Compound & Case & Theory & Remark & Lower limit of log10 r$_{uptake}$(W(110)) − log10 r$_{uptake}$(SiO$_2$) at 150 °C & Upper limit of the common logarithm of the uptake rate on W(110) divided by that on SiO$_2$, 150 °C \\
\hline
bare W(110) versus amorphous SiO2 with 4.1 OH per nm² & initial uptake of HfI4 after the inhibitor trimethoxy(propyl)silane (100 Pa; a full layer wherever it stays), precursor at 10 Pa & transition-state theory on rev-vdW-DF2//r2SCAN+rVV10 (no better than guessing on published processes) & this method missed its lab check on sticking probabilities; first steps on ideal surfaces, not a film's selectivity; one patch of a glass that a learned potential made; the limits are for a further step that takes 1 s or no time; the reference surface relaxed to a lower form; the slab has a lower form; this approach missed its lab check on selectivity & -7.7 & -3.7 \\